First-principles data

MnNiO2 [Cmmm] by r²SCAN (remark: doubtful) -> mean atomic volume 9.9 A^3/atom
IrRh2Te3S6 [C2/m] by HSE06 -> computed energy band gap 0.00 eV
CdPb3Sn2Se4Te2 [C2] by HSE06 (remark: doubtful: the cell and its end members may not have kept one structure) -> formation energy referenced to the Immm phases of Pb2SnSe2Te and Cd2SnSe2Te 4.075 meV atom⁻¹
MgZr3N [Pmmm], -2.4% biaxial strain in the (100) plane by r²SCAN -> average DOS within approximately ±0.2 eV of the Fermi level 0.482 states/eV per atom, E(ε) − E(0) 17.86 meV atom⁻¹, mean in-plane stress σ∥ (positive = tensile) -6.508 GPa
Ca2AlGaTa2O10 [C2] by PBEsol -> mean atomic volume 12.7 A^3/atom
Ti2S [P-3m1] by r²SCAN (remark: doubtful) -> ⟨vF⟩ 2.275 10⁵ m/s, unscreened plasma energy averaged over polarisation directions 2.150 eV, bare in-plane plasma frequency ωp,ab 1.731 eV, directionally averaged resistivity–mean free path product 36.08 10⁻¹⁶ Ω m², ab-plane ρ × λ 50.61 10⁻¹⁶ Ω m²
Ta3Nb4 [I4/mmm] by optB86b-vdW (remark: doubtful: it includes the strain energy of another functional's geometry) -> formation energy 0.00 eV/atom
Ca2Pt2Ga [Immm] by PBEsol -> room-temperature resistivity 17.4 micro-ohm cm